Simulation summary

* MgHg4S4Se (space group Imm2): optPBE-vdW average volume per atom 27.2 Å3/atom
* In$_2$Pd$_9$Sb (space group P4/mmm), neutral antisite In on the Pd sublattice (In$_\text{Pd}$) (site 4 of 4), 24-atom supercell, elemental reference states: HSE06 (remark: doubtful: it includes the strain energy of another functional's geometry) ΔE$_f$ -0.42 eV
* Ba2Au2Al6Si3 (space group I4mm), neutral Si vacancy (site 2 of 3), 26-atom cell, from the pure elements: r²SCAN+SOC (remark: doubtful: it includes the strain energy of another functional's geometry) ΔE$_f$ 0.84 eV
* AlCu$_3$Ag$_2$ (110) (space group P2/m), d$_{slab}$ = 9.4 Å: r2SCAN calculated band gap E$_g$ 0.00 eV
* FeSi-type TcSi, neutral antisite Si on the Tc sublattice (Si$_\text{Tc}$), Tc-rich limit, 32-atom supercell: AM05 (remark: doubtful: it includes the strain energy of another functional's geometry) ΔE$_f$ 2.61 eV
* In$_5$Se$_6$ (space group C2/m): r²SCAN+SOC density of states within about 0.4 eV of the Fermi energy 0.229 states/eV per atom
* In$_2$Mg$_6$Sr (space group P4/mmm): PBEsol B$_0$ 38 GPa
* PtTe (space group R-3m), Mg substituting for Pt, 12.5% Mg: TASK density of states within about 0.4 eV of the Fermi energy 0.451 states/eV per atom
* Si (110) (space group P2$_1$/m), H-terminated 9.7 Å slab: WC (remark: doubtful: it includes the strain energy of another functional's geometry) E$_{surf}$ with the bulk solid and H$_2$ molecules as reference states 0.059 J m-2
* ZnGeO$_3$ ilmenite, Au on the Ge site (Au$_\text{Ge}$), on 1 of 8 sublattice sites: r²SCAN0 calculated largest gap near E$_F$ 3.315 eV, calculated gap between the highest occupied and lowest unoccupied levels 3.315 eV, M$_{tot}$ per cell 1 Bohr magnetons, maximum atom-resolved spin moment 0.404 Bohr magnetons
* Al$_7$PAs$_6$ (space group R3m), neutral antisite Al on the As sublattice (Al$_\text{As}$) (site 5 of 6), supercell of 42 atoms: LDA (remark: doubtful) calculated largest gap near E$_F$ 0.446 eV
* IrV$_2$Ti$_2$ (101) (space group I4/mmm), d$_{slab}$ = 11.9 Å: r2SCAN density of states within about 0.2 eV of the Fermi energy 0.937 states/eV per atom
* Pd2CuAl (space group I4/mmm): PBEsol density of states within about 0.2 eV of the Fermi energy 0.236 states/eV per atom, mean Fermi velocity ⟨v$_F$⟩ 9.981 10⁵ m/s, G$_H$ 63.28 GPa, E$_{Hill}$ 170.2 GPa, stiffness matrix element C11 254.1 GPa, stiffness matrix element C12 131.5 GPa
* Fe5Ag3PtNi (space group Pmm2): r2SCAN density of states within about 0.4 eV of the Fermi energy 0.610 states/eV per atom, spin polarisation in the vicinity of the Fermi level -57.29 %, maximum atom-resolved spin moment 3.094 Bohr magnetons
* OsLaRa$_2$O$_6$ (110) (space group Fm-3m), d$_{slab}$ = 9.1 Å: r2SCAN (remark: not the ground state) average nearest-neighbour interatomic distance 2.168 angstrom, extent of the slab's atomic coordinates along the surface normal 8.539 angstrom, separation of the closest pair of atoms 1.858 angstrom
* Zr$_3$O (space group R-3c), B on the O site (B$_\text{O}$), on 1 of 8 sublattice sites: PBEsol density of states within about 0.4 eV of the Fermi energy 0.696 states/eV per atom
* Al$_2$NiNb (100) (space group I-4m2), d$_{slab}$ = 5.7 Å: r2SCAN work function φ 4.27 eV
* HfBi$_2$SrS$_5$O (space group P1): PBEsol average volume per atom 24.5 Å3/atom
* In7AsSb6 (space group I-4m2), neutral As-on-In antisite (site 2 of 4), 28-atom cell: r2SCAN average outward displacement of the defect's nearest neighbors -0.024 angstrom, displacement d$_{max}$ of the most displaced host atom 0.026 angstrom
* Al$_5$Co$_2$Ta (space group P2/m): HSE06 average volume per atom 14.0 Å3/atom
* BiAuSrSe$_3$ (space group P2$_1$/m): PBEsol average volume per atom 25.4 Å3/atom
* CuYAs$_2$ (space group C2/m), Al on the As site (Al$_\text{As}$) (4-fold site), on 1 of 16 sublattice sites: HSE06 (remark: doubtful: the cells may differ in a second way, such as a distortion that only some of them made, so their differences needn't come from the stated change) substitution energy 2.39 eV
* Al$_5$Ti$_4$ (110) (space group I4/mmm), d$_{slab}$ = 18.3 Å: HSE06 calculated band gap E$_g$ 0.00 eV
* ZnCu$_2$AsS$_4$ (space group I-42m), P on the S site (P$_\text{S}$), on 1 of 16 sublattice sites: PBEsol substitution energy 0.69 eV
* WMo3Se5Te3 (space group Pm), neutral Se-on-Te antisite (site 3 of 3), 24-atom cell: r²SCAN+rVV10 average outward displacement of the defect's nearest neighbors -0.044 angstrom, displacement d$_{max}$ of the most displaced host atom 0.045 angstrom
* AuCo$_2$Sc$_5$ (space group Fmmm), neutral antisite Au on the Sc sublattice (Au$_\text{Sc}$) (site 3 of 3), supercell of 32 atoms: r2SCAN average outward displacement of the defect's nearest neighbors 0.189 angstrom, displacement d$_{max}$ of the most displaced host atom 0.376 angstrom
* GaIn$_4$P$_4$Sb (space group Imm2): HSE06 (remark: doubtful: it includes the strain energy of another functional's geometry) formation energy per atom -0.29 eV per atom
* CaBa$_2$F$_6$ (010) (space group Immm), d$_{slab}$ = 5.9 Å: optB88-vdW ionization energy 8.10 eV
* Y2Sc4Ge3O2 (space group I4/mmm), neutral Y vacancy, 33-atom cell, from the pure elements: HSE06 (remark: doubtful: it includes the strain energy of another functional's geometry) ΔE$_f$ 3.21 eV
* InAgSr$_6$ (space group C2/m), neutral Sr vacancy (V$_\text{Sr}$) (13-fold site), 32-atom supercell, elemental reference states: PBEsol ΔE$_f$ 1.64 eV
* InPt$_3$ (0001) (space group P6$_3$/mmc), d$_{slab}$ = 4.6 Å: r2SCAN surface energy 1.39 J m-2
* FeCa$_2$O$_3$Br (space group P4/nmm), sheet, thickness of 2 layers: rVV10 (remark: not the ground state) work function φ 5.14 eV